Calculated properties

optPBE-vdW gives Ag4CuIn (110) (space group P4/mmm) (6.3 Å thick layer) (remark: doubtful: it includes the strain energy of another functional's geometry) a specific surface energy of 0.8 J/m2. SevenNet-l3i5 (machine-learned potential) gives Pd2Ni6N (111) (space group Fm-3m) (8.4 Å thick layer) a specific surface energy of 1.6 J/m2.